{"formula": "(110)-oriented Sc3Ir2Cu surface", "sg": "P4/mmm", "case": "6.7 Å film", "xc": "GGA-PBEsol", "density of states within about 0.2 eV of the Fermi level [states/eV per atom]": 0.619}
{"formula": "(100)-oriented Pd7CuAs2 surface", "sg": "I4/mmm", "case": "4.0 Å film", "xc": "HSE06", "remark": "doubtful", "density of states within about 0.2 eV of the Fermi level [states/eV per atom]": 0.203}
{"formula": "In2AlBSb4", "sg": "Amm2", "xc": "LDA", "calculated band gap [eV]": 0.00}
{"formula": "ZrTa2N", "sg": "P4/nmm", "case": "B substitutional on N (B_N), 1 in 8", "xc": "MACE-MPA-0 (machine-learned potential)", "substitution energy [eV]": 2.04}
{"formula": "In3BN4", "sg": "P-43m", "case": "neutral missing In atom (v_In), 64-atom cell, from the pure elements", "xc": "GGA-PBEsol", "formation energy [eV]": 4.75}
{"formula": "(100)-oriented SrAc2S2H4 surface", "sg": "I4/mmm", "case": "6.2 Å film", "xc": "HSE06", "calculated smallest direct gap [eV]": 1.531}
{"formula": "(001)-oriented Na5InO4 surface", "sg": "Pmmn", "case": "10.9 Å film", "xc": "GGA-PBEsol", "surface energy [J/m2]": 0.75}
{"formula": "Zr2TiTe6", "case": "sheet", "xc": "r2SCAN+SOC", "work function [eV]": 4.99}
{"formula": "Ba3AuAg3", "case": "(100) film, about 11 Å thick (on the ordered crystal's own axes), with Cu for the outermost Ag", "xc": "GGA-PBEsol", "mean distance to the nearest neighbour [Å]": 2.963, "height between the outermost atoms [Å]": 9.593, "distance from a replaced site to the nearest atom of the rest of the film [Å]": 2.559}
{"formula": "(010)-oriented ZrNbNiP surface", "sg": "P21/m", "case": "5.3 Å film", "xc": "LDA", "remark": "doubtful: it includes the strain energy of another functional's geometry", "surface energy [J/m2]": 2.56}
{"formula": "Zr2VFe3", "sg": "P63/mmc", "case": "(10-10) surface, 4.3 Å film", "xc": "GGA-PBEsol", "remark": "doubtful", "density of states within about 0.2 eV of the Fermi level [states/eV per atom]": 1.588, "spin polarisation near the Fermi level [%]": -16.26, "largest spin moment on one atom [μB]": 2.066}
{"formula": "Ba3NiSb2O9", "sg": "P-3m1", "case": "neutral Ni-on-Sb antisite, 30-atom cell, from the pure elements", "xc": "r²SCAN", "remark": "doubtful", "formation energy [eV]": 4.73}